Relaxed structures from a DFT study of Ir on Mg's site in MgZnO2 (Pmc21)

They can include metastable forms and reference structures, such as a clean host or a free molecule. Learned potentials proposed many of the starting structures, and made any amorphous part.

A periodic cell (IrMg39O80Zn40, charge -1), relaxed in r2SCAN:
160
Lattice="13.0582 0 0 6.5291 5.614 -10.3053 6.5291 11.228 5.1527" pbc="T T T"
Mg 9.768 4.693 -7.741
Mg 13.052 4.667 -7.734
Mg 16.317 4.665 -7.727
Mg 6.509 4.768 -7.72
Zn 18.028 7.439 -7.689
Zn 11.402 7.469 -7.736
Zn 14.703 7.475 -7.73
Mg 9.768 10.243 -7.709
Mg 16.345 10.25 -7.698
Mg 19.593 10.241 -7.713
Mg 13.055 10.264 -7.731
Zn 8.066 7.426 -7.612
O 9.783 6.543 -7.081
O 13.059 6.541 -7.131
O 16.329 6.538 -7.12
O 17.968 9.338 -7.11
O 21.206 9.346 -7.075
O 11.423 9.36 -7.144
O 14.689 9.364 -7.145
O 13.052 12.139 -7.135
O 16.329 12.135 -7.108
O 19.584 12.117 -7.093
O 22.831 12.129 -7.104
O 6.453 6.496 -6.824
Zn 4.916 3.761 -5.161
Zn 8.143 3.764 -5.153
Zn 11.402 3.771 -5.181
Zn 14.703 3.758 -5.155
Mg 13.055 6.577 -5.165
Mg 16.333 6.589 -5.154
Zn 11.417 9.363 -5.153
Zn 14.682 9.365 -5.153
Mg 13.054 12.217 -5.163
Zn 24.434 14.999 -5.184
Zn 14.633 15.118 -5.158
Mg 9.787 6.579 -5.122
Zn 8.141 9.358 -5.092
Zn 17.957 9.362 -5.117
Mg 16.302 12.227 -5.128
Mg 19.576 12.156 -5.114
Mg 22.84 12.184 -5.126
Zn 17.964 14.941 -5.13
Zn 21.193 14.918 -5.14
Mg 6.508 6.558 -4.923
O 13.046 4.71 -4.57
O 16.345 4.723 -4.562
O 11.43 7.484 -4.555
O 14.684 7.483 -4.57
O 13.053 10.335 -4.566
O 16.303 10.336 -4.564
O 11.42 13.116 -4.582
O 14.662 13.184 -4.595
O 16.345 15.919 -4.561
O 19.587 15.917 -4.558
O 12.931 16.03 -4.566
O 9.774 4.713 -4.523
O 8.175 7.481 -4.487
O 17.918 7.505 -4.476
O 9.799 10.312 -4.533
O 19.575 10.308 -4.461
O 17.959 13.074 -4.518
O 21.201 13.056 -4.512
O 22.798 15.885 -4.546
O 6.528 4.658 -4.439
Zn 4.929 1.888 -2.608
Zn 8.177 1.872 -2.595
Zn 11.398 1.873 -2.614
Mg 9.8 4.642 -2.553
Mg 13.045 4.646 -2.604
Mg 16.345 4.671 -2.598
Zn 11.423 7.482 -2.571
Zn 14.682 7.476 -2.583
Mg 9.803 10.278 -2.565
Mg 13.052 10.286 -2.596
Mg 16.306 10.283 -2.595
Zn 11.426 13.131 -2.587
Zn 14.671 13.147 -2.602
Zn 14.698 1.869 -2.529
Mg 6.539 4.63 -2.484
Zn 8.19 7.476 -2.513
Zn 17.933 7.501 -2.506
Mg 19.583 10.295 -2.466
Zn 17.981 13.093 -2.495
Zn 21.193 13.085 -2.49
O 4.886 3.747 -1.95
O 11.43 3.737 -1.968
O 14.703 3.794 -2.035
O 6.527 6.531 -1.951
O 13.053 6.521 -1.974
O 8.183 9.362 -1.981
O 11.437 9.364 -1.988
O 14.675 9.366 -2.006
O 17.92 9.384 -1.972
O 9.816 12.148 -1.98
O 13.057 12.155 -1.997
O 16.283 12.156 -2.015
O 11.435 15.003 -1.995
O 14.656 15.023 -1.998
O 17.932 15.012 -2.02
O 21.212 14.999 -1.997
O 8.181 3.734 -1.945
O 9.815 6.51 -1.933
O 16.303 6.531 -1.949
O 19.584 12.155 -1.828
Mg 3.44 0.904 -0.09
Zn 14.7 3.883 -0.075
Mg 6.613 0.941 -0.012
Mg 9.833 0.885 -0.023
Zn 11.515 3.614 0.012
Zn 4.876 3.728 0.044
Zn 8.207 3.725 0.045
Mg 9.831 6.508 0.038
Mg 6.538 6.565 0.031
Mg 13.05 6.574 -0.005
Mg 16.318 6.59 0.014
Zn 8.191 9.318 0.005
Zn 11.433 9.353 0.004
Zn 14.68 9.365 -0.018
Zn 17.931 9.357 0.014
Mg 9.817 12.19 -0.001
Mg 13.064 12.187 -0.024
Mg 16.294 12.19 -0.043
Mg 19.592 12.193 0.274
Ir 13.524 1.211 0.468
O 19.6 10.203 0.54
O 17.866 13.141 0.51
O 11.478 1.694 0.603
O 5.011 1.845 0.589
O 8.235 1.837 0.59
O 2.152 2.132 0.601
O 9.874 4.626 0.631
O 3.286 4.75 0.63
O 6.552 4.68 0.599
O 13.056 4.719 0.622
O 8.2 7.428 0.604
O 11.434 7.477 0.606
O 14.676 7.486 0.591
O 17.953 7.468 0.592
O 9.806 10.303 0.591
O 13.057 10.318 0.599
O 16.299 10.319 0.589
O 11.454 13.099 0.566
O 14.678 13.098 0.572
O 21.304 13.141 0.558
Mg 6.512 10.242 2.533
O 19.572 12.142 2.498
Zn 4.873 7.46 2.581
Zn 8.168 7.481 2.599
Zn 11.438 7.469 2.599
Zn 14.674 7.464 2.583
Mg 9.79 10.258 2.56
Mg 13.052 10.27 2.575
Mg 16.303 10.266 2.558
O 17.93 9.35 3.138
O 9.847 12.132 3.118
O 14.676 9.348 3.165
O 8.15 9.37 3.161
O 11.425 9.355 3.172
O 13.077 12.143 3.171
O 16.315 12.129 3.168

A periodic cell (IrMg39O80Zn40, atomic moments summing to 2.7 μB), relaxed in r2SCAN:
160
Lattice="13.0582 0 0 6.5291 5.614 -10.3053 6.5291 11.228 5.1527" pbc="T T T"
Mg 6.547 4.643 -7.674
Mg 9.801 4.66 -7.717
Mg 13.065 4.667 -7.726
Mg 16.332 4.667 -7.722
Zn 8.145 7.484 -7.714
Zn 11.416 7.49 -7.732
Zn 14.689 7.494 -7.733
Zn 17.958 7.502 -7.669
Mg 9.784 10.269 -7.73
Mg 13.055 10.272 -7.729
Mg 16.325 10.278 -7.731
Mg 19.589 10.289 -7.722
O 6.522 6.526 -7.08
O 9.787 6.534 -7.124
O 13.055 6.543 -7.134
O 16.32 6.54 -7.12
O 11.42 9.372 -7.141
O 14.693 9.374 -7.141
O 17.96 9.39 -7.12
O 21.21 9.371 -7.13
O 13.059 12.144 -7.124
O 16.329 12.148 -7.119
O 22.845 12.142 -7.124
O 19.589 12.159 -7.116
Zn 11.432 3.758 -5.155
Zn 14.699 3.755 -5.157
Mg 9.79 6.58 -5.153
Mg 13.056 6.582 -5.163
Mg 13.06 12.181 -5.15
Mg 22.845 12.176 -5.15
Zn 14.802 14.888 -5.188
Zn 24.448 14.945 -5.173
Zn 4.893 3.747 -5.136
Zn 8.174 3.74 -5.126
Mg 6.529 6.566 -5.111
Mg 16.318 6.577 -5.146
Zn 8.152 9.362 -5.141
Zn 11.418 9.363 -5.148
Zn 14.687 9.362 -5.148
Zn 17.959 9.361 -5.134
Mg 16.347 12.153 -5.147
Mg 19.593 12.187 -5.145
Zn 17.973 14.968 -5.142
Zn 21.216 14.972 -5.146
O 13.066 4.712 -4.563
O 8.161 7.481 -4.555
O 11.424 7.48 -4.568
O 14.686 7.48 -4.566
O 17.952 7.477 -4.557
O 14.717 13.036 -4.554
O 11.418 13.07 -4.561
O 17.961 13.087 -4.554
O 21.222 13.093 -4.555
O 6.533 4.688 -4.537
O 9.799 4.71 -4.548
O 16.325 4.708 -4.544
O 9.787 10.309 -4.544
O 13.053 10.308 -4.55
O 16.324 10.294 -4.535
O 19.586 10.319 -4.532
O 13.134 15.649 -4.489
O 16.341 15.921 -4.54
O 19.593 15.93 -4.545
O 22.851 15.929 -4.543
Zn 4.897 1.872 -2.565
Zn 8.156 1.874 -2.566
Zn 11.416 1.889 -2.572
Zn 14.702 1.883 -2.568
Mg 6.527 4.657 -2.565
Mg 9.788 4.678 -2.582
Mg 13.063 4.674 -2.595
Mg 16.322 4.668 -2.572
Zn 8.156 7.497 -2.57
Zn 11.423 7.495 -2.581
Zn 14.685 7.495 -2.578
Zn 17.947 7.493 -2.568
Mg 9.794 10.281 -2.573
Mg 13.06 10.281 -2.579
Mg 16.325 10.273 -2.565
Mg 19.588 10.285 -2.559
Zn 11.435 13.102 -2.571
Zn 14.706 13.096 -2.564
Zn 17.966 13.1 -2.558
Zn 21.227 13.103 -2.561
O 4.893 3.757 -1.985
O 8.166 3.76 -1.987
O 11.426 3.781 -2.003
O 14.687 3.768 -1.993
O 6.525 6.535 -1.978
O 9.791 6.548 -1.974
O 13.054 6.542 -1.975
O 16.315 6.541 -1.971
O 8.163 9.376 -1.986
O 11.428 9.376 -1.992
O 14.688 9.374 -1.986
O 17.958 9.371 -1.981
O 16.335 12.143 -1.964
O 9.803 12.152 -1.971
O 13.066 12.151 -1.969
O 19.597 12.153 -1.952
O 11.426 14.983 -1.973
O 14.713 14.972 -1.958
O 17.965 14.987 -1.99
O 21.227 14.991 -1.992
Mg 3.24 0.947 -0.003
Mg 6.511 0.96 0.005
Mg 9.77 0.96 -0.008
Zn 4.89 3.749 0.005
Zn 8.165 3.752 0.004
Zn 14.676 3.757 -0.007
Zn 11.427 3.879 -0.031
Mg 6.527 6.572 -0.004
Mg 9.787 6.605 -0.004
Mg 13.065 6.604 -0.004
Mg 16.318 6.575 0.002
Zn 8.163 9.371 0.002
Zn 11.433 9.374 -0.005
Zn 14.698 9.372 0.003
Zn 17.96 9.359 0.009
Mg 9.798 12.194 0
Mg 13.06 12.189 0.004
Mg 16.328 12.189 0.006
Mg 19.59 12.194 0.028
Ir 12.824 0.777 0.148
O 1.643 1.897 0.61
O 4.875 1.862 0.584
O 8.141 1.868 0.584
O 11.269 2.054 0.644
O 3.259 4.703 0.603
O 6.526 4.7 0.602
O 9.772 4.744 0.605
O 13.069 4.74 0.611
O 8.152 7.488 0.583
O 11.426 7.493 0.591
O 14.695 7.493 0.593
O 17.954 7.472 0.584
O 9.8 10.32 0.596
O 13.063 10.317 0.608
O 16.33 10.317 0.606
O 19.589 10.309 0.603
O 11.43 13.092 0.597
O 14.693 13.085 0.599
O 17.95 13.109 0.584
O 21.231 13.105 0.584
Zn 4.892 7.467 2.571
Zn 8.164 7.465 2.568
Zn 11.427 7.492 2.582
Zn 14.691 7.493 2.583
Mg 6.533 10.257 2.577
Mg 9.803 10.278 2.563
Mg 13.063 10.277 2.58
Mg 16.328 10.28 2.575
O 8.178 9.356 3.147
O 19.59 12.152 3.063
O 11.429 9.374 3.171
O 14.697 9.376 3.171
O 17.953 9.353 3.154
O 9.794 12.143 3.18
O 13.056 12.148 3.186
O 16.319 12.154 3.178

A periodic cell (IrMg39O80Zn40, charge +2, atomic moments summing to 0.9 μB), relaxed in r2SCAN:
160
Lattice="13.0582 0 0 6.5291 5.614 -10.3053 6.5291 11.228 5.1527" pbc="T T T"
Ir 19.587 6.411 -9.893
Mg 6.53 4.472 -7.688
Mg 9.809 4.637 -7.714
Mg 16.308 4.64 -7.715
Mg 13.058 4.655 -7.71
Zn 11.443 7.503 -7.73
Zn 14.674 7.502 -7.727
Zn 8.251 7.553 -7.653
Zn 17.864 7.557 -7.655
Mg 9.802 10.302 -7.736
Mg 13.057 10.279 -7.733
Mg 16.31 10.303 -7.735
Mg 19.587 10.326 -7.718
O 6.528 6.468 -7.649
O 9.796 6.524 -7.141
O 13.058 6.538 -7.138
O 16.321 6.526 -7.139
O 11.417 9.377 -7.145
O 14.696 9.376 -7.144
O 17.959 9.402 -7.144
O 21.214 9.399 -7.144
O 13.059 12.148 -7.119
O 16.323 12.158 -7.117
O 19.588 12.183 -7.114
O 22.852 12.158 -7.119
Mg 9.816 6.556 -5.154
Mg 13.057 6.58 -5.164
Mg 16.3 6.557 -5.153
Zn 14.836 14.853 -5.215
Zn 24.337 14.859 -5.215
Zn 4.864 3.704 -5.147
Zn 8.195 3.703 -5.146
Zn 11.441 3.722 -5.131
Zn 14.675 3.724 -5.134
Mg 6.528 6.548 -5.143
Zn 8.158 9.382 -5.137
Zn 11.422 9.363 -5.147
Zn 14.685 9.362 -5.147
Zn 17.951 9.382 -5.137
Mg 13.058 12.165 -5.15
Mg 16.341 12.158 -5.146
Mg 19.588 12.213 -5.144
Mg 22.835 12.159 -5.148
Zn 17.97 14.986 -5.142
Zn 21.204 14.986 -5.148
O 6.53 4.683 -4.638
O 9.801 4.686 -4.562
O 13.058 4.708 -4.565
O 16.316 4.686 -4.563
O 8.15 7.462 -4.649
O 11.426 7.478 -4.574
O 14.688 7.478 -4.574
O 17.966 7.463 -4.649
O 19.585 10.327 -4.559
O 17.948 13.107 -4.556
O 21.23 13.108 -4.557
O 13.059 15.707 -4.566
O 9.785 10.299 -4.532
O 13.054 10.302 -4.545
O 16.325 10.298 -4.532
O 14.701 13.05 -4.546
O 11.416 13.054 -4.549
O 16.3 15.949 -4.535
O 19.588 15.945 -4.531
O 22.872 15.952 -4.536
Zn 4.899 1.859 -2.562
Zn 8.164 1.858 -2.564
Mg 6.528 4.639 -2.632
Mg 9.792 4.657 -2.595
Mg 13.057 4.689 -2.609
Mg 16.323 4.657 -2.596
Zn 8.162 7.483 -2.611
Zn 11.426 7.495 -2.585
Zn 14.685 7.495 -2.584
Zn 17.955 7.482 -2.611
Mg 9.784 10.263 -2.554
Mg 13.057 10.263 -2.573
Mg 16.332 10.263 -2.555
Mg 19.588 10.273 -2.585
Zn 11.402 13.039 -2.556
Zn 14.718 13.036 -2.553
Zn 17.967 13.094 -2.568
Zn 21.219 13.095 -2.569
Zn 11.45 1.865 -2.505
Zn 14.668 1.862 -2.508
O 4.896 3.753 -2.009
O 8.161 3.752 -2.011
O 11.441 3.762 -1.998
O 14.674 3.76 -2.002
O 6.529 6.515 -2.043
O 9.788 6.532 -2.003
O 13.056 6.542 -1.971
O 16.327 6.532 -2.004
O 8.147 9.348 -1.993
O 17.97 9.348 -1.995
O 11.423 9.366 -1.985
O 14.693 9.367 -1.986
O 13.059 12.138 -1.965
O 19.592 12.137 -1.965
O 11.392 14.936 -1.986
O 14.725 14.935 -1.984
O 17.963 14.97 -1.967
O 21.213 14.971 -1.968
O 9.769 12.132 -1.942
O 16.355 12.132 -1.944
Zn 14.675 3.908 -0.053
Mg 6.53 6.564 -0.055
Mg 3.271 0.96 -0.013
Mg 6.53 0.975 0.017
Mg 9.787 0.963 -0.013
Zn 4.904 3.761 -0.017
Zn 8.15 3.762 -0.021
Zn 11.441 3.909 -0.047
Mg 9.784 6.597 -0.026
Mg 13.059 6.64 -0.002
Mg 16.333 6.597 -0.027
Zn 8.142 9.361 0.009
Zn 11.425 9.371 0.002
Zn 14.697 9.371 0.001
Zn 17.976 9.361 0.005
Mg 9.771 12.181 0.029
Mg 13.06 12.169 0.01
Mg 16.351 12.181 0.028
Mg 19.59 12.174 -0.005
O 4.874 1.879 0.585
O 8.185 1.881 0.587
O 1.565 1.978 0.575
O 11.493 1.979 0.575
O 3.266 4.713 0.592
O 6.527 4.704 0.594
O 9.789 4.713 0.593
O 13.059 4.762 0.616
O 8.145 7.472 0.566
O 11.408 7.488 0.592
O 14.709 7.489 0.591
O 17.972 7.472 0.565
O 9.78 10.306 0.598
O 13.06 10.304 0.616
O 16.34 10.306 0.597
O 11.42 13.068 0.602
O 14.701 13.066 0.601
O 19.588 10.33 0.666
O 17.989 13.075 0.669
O 21.19 13.076 0.667
Zn 4.904 7.455 2.547
Zn 8.157 7.457 2.547
Zn 11.419 7.504 2.582
Zn 14.697 7.505 2.581
Mg 6.529 10.245 2.637
Mg 9.8 10.273 2.559
Mg 13.059 10.277 2.585
Mg 16.319 10.273 2.557
O 8.178 9.349 3.154
O 17.939 9.348 3.154
O 11.421 9.385 3.182
O 14.697 9.385 3.179
O 9.773 12.142 3.191
O 13.06 12.149 3.199
O 16.345 12.141 3.192
O 19.587 12.083 3.493

A periodic cell (IrMg15O32Zn16, charge +1, atomic moments summing to 1.8 μB), relaxed in r2SCAN with forces of up to 0.27 eV/Å left:
64
Lattice="-6.5291 5.614 5.1527 -6.5291 5.614 -5.1527 -6.5291 -5.614 5.1527" pbc="T T T"
Mg -6.565 4.658 -2.6
O -8.182 3.756 -2.009
O -4.926 3.771 -2.03
O -9.788 6.542 -1.985
Ir -12.712 0.943 -0.018
Mg -9.717 0.953 -0.028
Mg -6.499 0.973 -0.015
Mg -3.249 0.956 -0.019
Zn -8.164 3.757 -0.018
Zn -4.906 3.754 -0.033
Zn -11.431 3.929 -0.033
Mg -9.784 6.618 -0.016
Zn -11.384 9.361 -0.041
O -13.142 10.273 0.503
O -8.126 1.88 0.57
O -4.87 1.881 0.569
O -13.079 4.738 0.603
O -9.776 4.749 0.576
O -6.532 4.705 0.591
O -11.432 7.504 0.574
O -11.242 2.065 0.685
Mg -6.553 4.57 2.546
Mg -9.813 4.682 2.544
Mg -9.805 -0.948 2.579
Mg -6.549 -0.937 2.558
Mg -3.282 -0.945 2.575
Zn -14.69 1.872 2.565
Zn -8.165 1.855 2.551
Zn -4.891 1.862 2.552
Mg -13.077 4.679 2.578
Zn -14.691 7.486 2.574
Zn -11.443 7.49 2.567
Zn -11.4 1.915 2.72
O -13.043 0.919 3.139
O -8.207 3.736 3.13
O -4.899 3.747 3.145
O -8.167 -1.855 3.157
O -4.925 -1.874 3.157
O -9.792 0.921 3.19
O -6.528 0.929 3.168
O -14.699 3.749 3.157
O -11.438 3.794 3.181
O -16.339 6.529 3.16
O -13.069 6.547 3.17
O -9.811 6.543 3.167
Zn -8.158 -1.852 5.139
Mg -13.072 0.948 5.123
Mg -6.543 0.996 5.138
Zn -8.297 3.711 5.089
Zn -14.687 3.757 5.144
Mg -9.796 0.944 5.166
Zn -11.454 3.771 5.17
O -8.136 -3.737 5.727
O -9.799 -0.928 5.736
O -14.673 1.878 5.749
O -11.445 1.863 5.729
O -8.179 1.88 5.738
O -13.076 4.719 5.748
O -16.325 4.715 5.757
O -9.825 4.712 5.762
Mg -9.799 -0.966 7.702
Zn -14.751 1.899 7.723
Zn -11.405 1.878 7.699
O -13.125 0.843 8.329

A periodic cell (IrMg39O80Zn40, charge -1), relaxed in r2SCAN:
160
Lattice="13.0582 0 0 6.5291 5.614 -10.3053 6.5291 11.228 5.1527" pbc="T T T"
Mg 6.529 4.633 -7.706
Mg 9.772 4.66 -7.725
Mg 13.059 4.669 -7.722
Mg 16.344 4.66 -7.724
Zn 8.063 7.465 -7.678
Zn 11.401 7.475 -7.743
Zn 14.716 7.477 -7.746
Zn 18.052 7.463 -7.675
Mg 9.756 10.233 -7.725
Mg 13.057 10.244 -7.725
Mg 16.361 10.231 -7.726
Mg 19.586 10.287 -7.724
O 9.759 6.546 -7.144
O 16.355 6.546 -7.143
O 13.059 6.555 -7.147
O 11.412 9.359 -7.144
O 14.703 9.36 -7.145
O 17.986 9.355 -7.096
O 21.188 9.356 -7.097
O 13.062 12.114 -7.125
O 16.37 12.099 -7.112
O 22.81 12.101 -7.113
O 19.589 12.151 -7.087
O 6.53 6.464 -7
Zn 11.413 3.778 -5.151
Zn 14.706 3.774 -5.152
Mg 9.78 6.595 -5.174
Mg 13.059 6.595 -5.172
Mg 16.335 6.596 -5.173
Zn 14.698 9.371 -5.151
Zn 4.901 3.735 -5.12
Zn 8.153 3.735 -5.121
Mg 6.529 6.538 -5.061
Zn 8.132 9.366 -5.113
Zn 11.416 9.369 -5.149
Zn 17.986 9.366 -5.112
Mg 13.06 12.189 -5.145
Mg 16.359 12.163 -5.137
Mg 19.589 12.191 -5.117
Mg 22.818 12.163 -5.138
Zn 14.68 14.958 -5.145
Zn 17.95 14.973 -5.123
Zn 21.23 14.972 -5.122
Zn 24.496 14.954 -5.143
O 9.771 4.735 -4.56
O 13.06 4.726 -4.574
O 16.343 4.735 -4.559
O 11.419 7.482 -4.572
O 14.697 7.484 -4.572
O 13.057 10.303 -4.551
O 11.394 13.025 -4.57
O 14.726 13.027 -4.571
O 6.528 4.672 -4.478
O 8.157 7.48 -4.537
O 17.959 7.48 -4.536
O 9.781 10.295 -4.532
O 16.335 10.294 -4.533
O 19.588 10.336 -4.465
O 17.968 13.091 -4.514
O 21.211 13.09 -4.515
O 16.315 15.92 -4.543
O 19.589 15.926 -4.538
O 22.863 15.92 -4.543
O 13.059 15.619 -4.436
Zn 11.353 2.002 -2.568
Zn 14.758 2.003 -2.564
Mg 9.739 4.731 -2.597
Mg 13.057 4.71 -2.601
Mg 16.374 4.732 -2.596
Zn 8.152 7.507 -2.554
Zn 11.416 7.503 -2.579
Zn 14.696 7.504 -2.579
Zn 17.963 7.509 -2.553
Mg 9.8 10.287 -2.565
Mg 13.058 10.29 -2.577
Mg 16.316 10.289 -2.566
Zn 11.43 13.113 -2.595
Zn 14.69 13.114 -2.597
Zn 4.898 1.871 -2.543
Zn 8.157 1.87 -2.543
Mg 6.527 4.651 -2.52
Mg 19.587 10.311 -2.476
Zn 17.976 13.098 -2.506
Zn 21.203 13.094 -2.507
O 4.888 3.762 -1.968
O 8.165 3.761 -1.968
O 11.376 3.899 -2.039
O 14.738 3.9 -2.036
O 6.528 6.535 -1.952
O 9.783 6.576 -1.952
O 13.057 6.579 -1.977
O 16.331 6.578 -1.952
O 8.176 9.379 -1.976
O 11.431 9.383 -1.979
O 14.685 9.385 -1.979
O 17.94 9.381 -1.976
O 9.8 12.15 -1.955
O 13.06 12.154 -1.965
O 16.319 12.152 -1.957
O 17.949 15.006 -1.987
O 21.226 15.003 -1.988
O 11.413 14.966 -1.939
O 14.703 14.966 -1.939
O 19.588 12.168 -1.826
Ir 13.057 1.328 -0.715
Zn 11.512 3.728 -0.061
Zn 14.603 3.734 -0.057
Mg 3.137 0.95 0.023
Mg 9.921 0.95 0.023
Mg 6.529 0.961 0.027
Zn 4.856 3.732 0.021
Zn 8.193 3.732 0.02
Mg 6.53 6.547 0.025
Mg 9.821 6.538 0.017
Mg 16.296 6.541 0.018
Mg 13.058 6.611 -0.007
Zn 8.204 9.308 0.008
Zn 17.917 9.309 0.008
Zn 11.429 9.373 0.013
Zn 14.693 9.373 0.012
Mg 9.804 12.189 0.012
Mg 13.059 12.19 0.006
Mg 16.314 12.191 0.011
Mg 19.588 12.15 0.227
O 4.839 1.836 0.577
O 8.218 1.836 0.575
O 3.215 4.663 0.61
O 6.526 4.661 0.604
O 9.841 4.659 0.607
O 13.056 4.768 0.622
O 8.181 7.422 0.604
O 17.939 7.423 0.604
O 11.426 7.494 0.603
O 14.691 7.494 0.603
O 19.589 10.179 0.552
O 9.796 10.316 0.624
O 13.06 10.319 0.625
O 16.324 10.317 0.624
O 11.433 13.081 0.621
O 14.684 13.082 0.621
O 17.912 13.136 0.601
O 21.264 13.134 0.604
O 1.479 1.882 0.67
O 11.579 1.881 0.672
Mg 6.53 10.041 2.537
Zn 4.865 7.407 2.6
Zn 8.203 7.407 2.6
Zn 11.44 7.492 2.593
Zn 14.681 7.494 2.593
Mg 9.788 10.281 2.602
Mg 13.059 10.282 2.603
Mg 16.331 10.28 2.602
O 19.585 11.965 2.594
O 8.204 9.285 3.157
O 17.915 9.284 3.159
O 11.428 9.371 3.184
O 14.691 9.372 3.185
O 9.792 12.162 3.2
O 13.056 12.152 3.209
O 16.321 12.161 3.199

A periodic cell (IrMg39O80Zn40, charge -1), relaxed in r2SCAN with forces of up to 0.13 eV/Å left:
160
Lattice="13.0582 0 0 6.5291 5.614 -10.3053 6.5291 11.228 5.1527" pbc="T T T"
Ir 19.585 6.028 -9.846
Mg 9.772 4.664 -7.727
Mg 13.06 4.676 -7.735
Mg 16.343 4.666 -7.727
Zn 8.05 7.44 -7.707
Zn 18.065 7.441 -7.706
Zn 11.395 7.476 -7.746
Zn 14.721 7.478 -7.748
Mg 9.763 10.245 -7.717
Mg 16.352 10.245 -7.716
Mg 13.056 10.254 -7.733
Mg 19.587 10.287 -7.72
Mg 6.528 4.687 -7.579
O 13.058 6.56 -7.158
O 11.416 9.362 -7.152
O 14.697 9.363 -7.153
O 9.753 6.548 -7.147
O 16.362 6.549 -7.147
O 17.981 9.348 -7.121
O 21.193 9.347 -7.121
O 13.058 12.128 -7.137
O 16.347 12.125 -7.124
O 22.826 12.125 -7.126
O 19.588 12.152 -7.085
O 6.529 6.541 -6.847
Zn 11.414 3.782 -5.177
Zn 14.705 3.778 -5.177
Mg 9.777 6.593 -5.17
Mg 13.059 6.592 -5.184
Mg 16.342 6.594 -5.17
Zn 11.421 9.367 -5.156
Zn 14.697 9.369 -5.158
Mg 13.058 12.201 -5.161
Zn 14.797 14.913 -5.222
Zn 24.381 14.918 -5.22
Zn 4.887 3.734 -5.104
Zn 8.168 3.734 -5.104
Zn 8.136 9.351 -5.132
Zn 17.992 9.351 -5.132
Mg 16.366 12.157 -5.144
Mg 19.589 12.182 -5.111
Mg 22.81 12.159 -5.145
Zn 17.971 14.966 -5.125
Zn 21.206 14.967 -5.13
Mg 6.531 6.568 -4.932
O 13.06 4.728 -4.584
O 11.424 7.481 -4.582
O 14.694 7.482 -4.582
O 9.784 10.293 -4.555
O 13.059 10.317 -4.566
O 16.338 10.29 -4.556
O 11.385 13.043 -4.589
O 14.732 13.039 -4.589
O 6.528 4.655 -4.469
O 9.784 4.735 -4.543
O 16.332 4.736 -4.543
O 8.191 7.495 -4.487
O 17.93 7.495 -4.486
O 19.592 10.322 -4.477
O 17.968 13.089 -4.519
O 21.209 13.09 -4.52
O 16.34 15.921 -4.544
O 19.589 15.939 -4.549
O 22.835 15.922 -4.545
O 13.062 15.344 -4.386
Zn 8.17 1.86 -2.552
Zn 11.404 1.903 -2.609
Zn 14.714 1.901 -2.609
Mg 9.796 4.671 -2.577
Mg 13.058 4.673 -2.619
Mg 16.318 4.673 -2.577
Zn 11.424 7.489 -2.591
Zn 14.691 7.49 -2.591
Mg 9.796 10.273 -2.584
Mg 13.058 10.29 -2.594
Mg 16.322 10.274 -2.586
Zn 11.427 13.127 -2.604
Zn 14.683 13.126 -2.605
Zn 4.887 1.86 -2.55
Mg 6.528 4.622 -2.509
Zn 8.188 7.489 -2.51
Zn 17.933 7.492 -2.509
Mg 19.588 10.3 -2.48
Zn 17.982 13.092 -2.496
Zn 21.194 13.089 -2.497
O 4.872 3.749 -1.966
O 8.183 3.748 -1.966
O 11.432 3.783 -2.005
O 14.683 3.782 -2.005
O 6.53 6.518 -1.972
O 13.058 6.544 -1.988
O 8.18 9.372 -1.967
O 11.435 9.371 -2.002
O 14.682 9.373 -2.002
O 17.938 9.375 -1.966
O 9.813 12.14 -1.998
O 16.302 12.143 -2
O 13.055 12.158 -1.986
O 17.951 15.014 -2.014
O 21.225 15.012 -2.013
O 9.819 6.528 -1.942
O 16.299 6.531 -1.944
O 11.409 14.973 -1.929
O 14.704 14.972 -1.928
O 19.587 12.157 -1.832
Mg 3.13 0.952 0.01
Mg 6.528 0.969 0.017
Mg 9.927 0.954 0.008
Zn 4.856 3.729 0.021
Zn 8.189 3.729 0.021
Zn 11.493 3.778 -0.03
Zn 14.611 3.775 -0.032
Mg 9.823 6.548 0.024
Mg 16.293 6.548 0.023
Mg 6.529 6.55 0.006
Mg 13.058 6.621 -0.018
Zn 8.184 9.341 0.023
Zn 17.936 9.339 0.025
Zn 11.432 9.375 -0.012
Zn 14.69 9.376 -0.013
Mg 9.824 12.185 -0.032
Mg 13.058 12.191 -0.009
Mg 16.294 12.187 -0.034
Mg 19.588 12.187 0.269
O 17.864 13.155 0.509
O 21.313 13.152 0.511
O 4.833 1.835 0.571
O 8.223 1.835 0.571
O 1.463 1.924 0.581
O 11.592 1.927 0.58
O 3.221 4.671 0.615
O 6.524 4.665 0.595
O 9.827 4.672 0.616
O 13.054 4.785 0.623
O 8.177 7.432 0.579
O 17.939 7.431 0.58
O 11.431 7.5 0.6
O 14.685 7.501 0.597
O 19.589 10.2 0.583
O 9.811 10.319 0.6
O 13.06 10.32 0.608
O 16.31 10.321 0.599
O 11.439 13.077 0.614
O 14.678 13.076 0.612
O 19.588 12.192 2.474
Zn 4.884 7.447 2.568
Zn 8.174 7.446 2.567
Zn 11.438 7.495 2.591
Zn 14.677 7.495 2.588
Mg 6.53 10.284 2.602
Mg 9.798 10.29 2.568
Mg 13.058 10.284 2.587
Mg 16.32 10.292 2.567
O 8.182 9.334 3.121
O 17.935 9.335 3.122
O 11.426 9.376 3.178
O 14.692 9.377 3.175
O 9.778 12.153 3.197
O 13.058 12.152 3.2
O 16.337 12.155 3.196
